Computed values

DFT-PBE predicts that Co1 Cu2 In6 Pd3 (P2/m) (on the lattice of CoCu2Au3In6) has a near-Fermi-level density of states (DOS, window half-width ≈ 0.4 eV) of 0.502 states/eV per atom, a spin polarization ratio near the Fermi energy of -12.63 % and a maximum site-projected spin moment of 0.720 Bohr magnetons.
r²SCAN+rVV10 predicts that Pb1 S1 Si2 (Cm) (at 1.5 GPa) has a near-Fermi-level density of states (DOS, window half-width ≈ 0.4 eV) of 0.265 states/eV per atom.
DFT-PBEsol predicts that Cu2 F5 Li1 (Cmcm) (-1.2% uniaxial strain along [001]) has a near-Fermi-level density of states (DOS, window half-width ≈ 0.4 eV) of 0.386 states/eV per atom, a spin polarization ratio near the Fermi energy of -80.84 %, a maximum site-projected spin moment of 0.714 Bohr magnetons, a ΔE vs. the undeformed cell of 0.462 meV atom⁻¹ and a uniaxial stress σ (positive in tension) of -1.080 GPa.
rev-vdW-DF2 gives ordered W0.5Mo0.5SeTe (Pm) (+2% uniaxial strain along [100]) a near-Fermi-level density of states (DOS, window half-width ≈ 0.4 eV) of 0.331 states/eV per atom, a ΔE vs. the undeformed cell of 4.171 meV atom⁻¹ and a uniaxial stress σ (positive in tension) of 2.834 GPa.
As measured, PtSb2 (Pa-3) has a C11 of 260 GPa (pyrite, single crystal, 298 K, ultrasonic pulse-echo), a C12 of 68 GPa (pyrite, single crystal, 298 K, ultrasonic pulse-echo) and a C44 of 59 GPa (pyrite, single crystal, 298 K, ultrasonic pulse-echo). DFT-r2SCAN gives pyrite-type platinum diantimonide (Pa-3) a near-Fermi-level density of states (DOS, window half-width ≈ 0.4 eV) of 0.138 states/eV per atom, a Hill-averaged shear modulus GH of 70.06 GPa, a Young's modulus (Voigt–Reuss–Hill average) of 175.6 GPa, an elastic constant C11 of 244.9 GPa, an elastic constant C12 of 55.35 GPa and an elastic constant C44 of 57.14 GPa.
DFT-PBEsol predicts that Co1 In3 (P42/mnm) has a near-Fermi-level density of states (DOS, window half-width ≈ 0.4 eV) of 0.449 states/eV per atom.
DFT-r2SCAN predicts that Si4 Ta1 V1 (P2) (+1% biaxial strain in the (001) plane) has a near-Fermi-level density of states (DOS, window half-width ≈ 0.4 eV) of 0.366 states/eV per atom.
DFT-r2SCAN predicts that Nb2 O8 Ti1 W1 (Cm) (+1.5% uniaxial strain along [001]) has a near-Fermi-level density of states (DOS, window half-width ≈ 0.4 eV) of 0.321 states/eV per atom and a uniaxial stress σ (positive in tension) of -5.826 GPa.
r²SCAN+D3(BJ) gives ordered SnS0.75Te1.25 (Pm) a near-Fermi-level density of states (DOS, window half-width ≈ 0.4 eV) of 0.236 states/eV per atom.
RPBE gives WMoC (Pnc2) a near-Fermi-level density of states (DOS, window half-width ≈ 0.4 eV) of 0.534 states/eV per atom.
DFT-PBEsol predicts that ordered W0.5Mo0.5Si2 (Cmme) (+2% biaxial strain in the (010) plane, other dimensions held) has a near-Fermi-level density of states (DOS, window half-width ≈ 0.4 eV) of 0.126 states/eV per atom, a ΔE vs. the undeformed cell of 17.14 meV atom⁻¹ and an average of the two in-plane principal stresses (tension taken as positive) of 9.938 GPa.
DFT-r2SCAN predicts that Na1 Ni4 Sb12 (Im-3) has a near-Fermi-level density of states (DOS, window half-width ≈ 0.4 eV) of 0.516 states/eV per atom.
PBE+D3(BJ) gives B4 Ga2 N3 P3 (Cm) a near-Fermi-level density of states (DOS, window half-width ≈ 0.4 eV) of 0.084 states/eV per atom.
DFT-PBE predicts that Nb1 O8 Ti1 V2 (Pmmm) (+0.8% uniaxial strain along [100]) has a near-Fermi-level density of states (DOS, window half-width ≈ 0.4 eV) of 0.497 states/eV per atom, a spin polarization ratio near the Fermi energy of 79.75 %, a maximum site-projected spin moment of 1.328 Bohr magnetons, a ΔE vs. the undeformed cell of 0.702 meV atom⁻¹ and a uniaxial stress σ (positive in tension) of 2.394 GPa.
DFT-PBE gives ordered MoSe0.75Te1.25 (Pm) (+2% biaxial strain in the (001) plane, other dimensions held) a near-Fermi-level density of states (DOS, window half-width ≈ 0.4 eV) of 0.362 states/eV per atom.
GFN1-xTB (tight binding) gives Mo1 Nb1 S8 W2 (P-6m2) a near-Fermi-level density of states (DOS, window half-width ≈ 0.4 eV) of 0.241 states/eV per atom.
WC predicts that SnSi5C2Ge4 (Pm) (remark: doubtful) has a near-Fermi-level density of states (DOS, window half-width ≈ 0.4 eV) of 0.211 states/eV per atom.
DFT-PBEsol predicts that C1 Ge1 Si2 (P3m1) (+1% biaxial strain in the (0001) plane, other dimensions held) has a near-Fermi-level density of states (DOS, window half-width ≈ 0.4 eV) of 0.224 states/eV per atom, a ΔE vs. the undeformed cell of 1.667 meV atom⁻¹ and an average of the two in-plane principal stresses (tension taken as positive) of 1.955 GPa.
DFT-PBE gives S6 Sn3 Te2 Zr1 (Cm) (+1.2% biaxial strain in the (001) plane) a near-Fermi-level density of states (DOS, window half-width ≈ 0.4 eV) of 0.224 states/eV per atom and an average of the two in-plane principal stresses (tension taken as positive) of 0.497 GPa.
DFT-PBEsol gives N7 Ti6 Zr1 (C2/m) (+1.5% biaxial strain in the (001) plane, other dimensions held) a near-Fermi-level density of states (DOS, window half-width ≈ 0.4 eV) of 0.422 states/eV per atom, a ΔE vs. the undeformed cell of 9.022 meV atom⁻¹ and an average of the two in-plane principal stresses (tension taken as positive) of 9.857 GPa.
DFT-PBEsol gives Hf1 N6 Zr5 (C2/m) (+3% shear strain between [010] and [001]) a near-Fermi-level density of states (DOS, window half-width ≈ 0.4 eV) of 0.301 states/eV per atom, a ΔE vs. the undeformed cell of 5.673 meV atom⁻¹ and a shear stress σs of 5.070 GPa.
DFT-PBEsol predicts that VCr2O6 (P-421m) has a near-Fermi-level density of states (DOS, window half-width ≈ 0.4 eV) of 0.390 states/eV per atom, a spin polarization ratio near the Fermi energy of 75.90 %, a maximum site-projected spin moment of 2.255 Bohr magnetons and an energy relative to the ordered P42/mnm structure of -0.008 meV atom⁻¹.
DFT-PBEsol predicts that ordered Ta0.5Nb0.5C (P-6) (-1.6% biaxial strain in the (0001) plane) has a near-Fermi-level density of states (DOS, window half-width ≈ 0.4 eV) of 0.467 states/eV per atom, a ΔE vs. the undeformed cell of 6.551 meV atom⁻¹ and an average of the two in-plane principal stresses (tension taken as positive) of -6.074 GPa.
DFT (LDA) gives C5 Ti8 (R-3m) a near-Fermi-level density of states (DOS, window half-width ≈ 0.4 eV) of 0.479 states/eV per atom.
r²SCAN+rVV10 gives Ru5Rh (P-3m1) (+1.2% biaxial strain in the (0001) plane) a near-Fermi-level density of states (DOS, window half-width ≈ 0.4 eV) of 0.872 states/eV per atom, a ΔE vs. the undeformed cell of 7.795 meV atom⁻¹ and an average of the two in-plane principal stresses (tension taken as positive) of 7.594 GPa.
BLYP gives Ti5HfCN5 (Cm) (+1% uniaxial strain along [100], other dimensions held) a near-Fermi-level density of states (DOS, window half-width ≈ 0.4 eV) of 0.377 states/eV per atom.
r²SCAN+rVV10 predicts that Mo4S5SeTe2 (P3m1) (at 4 GPa) (remark: doubtful) has a near-Fermi-level density of states (DOS, window half-width ≈ 0.4 eV) of 0.096 states/eV per atom.
DFT-PBE gives Al4 Co2 Rh1 Ru1 (Pmm2) a near-Fermi-level density of states (DOS, window half-width ≈ 0.4 eV) of 0.383 states/eV per atom.
DFT-PBEsol gives Ga6 Ir6 Mg1 (P6/mmm) (at 16 GPa) a near-Fermi-level density of states (DOS, window half-width ≈ 0.4 eV) of 0.582 states/eV per atom.
DFT-PBEsol predicts that Ag2 Cu7 Ni1 Pt2 (Pmmm) (at 8 GPa) (remark: doubtful: the average over energy may be far from the value at the Fermi level itself, and can even change the other way) has a near-Fermi-level density of states (DOS, window half-width ≈ 0.4 eV) of 0.453 states/eV per atom.
DFT-PBE gives Nb2CN (Imma) a near-Fermi-level density of states (DOS, window half-width ≈ 0.4 eV) of 0.364 states/eV per atom.
r²SCAN+rVV10 predicts that NaVPO5 (C2/c) (no spin) has a near-Fermi-level density of states (DOS, window half-width ≈ 0.4 eV) of 0.480 states/eV per atom.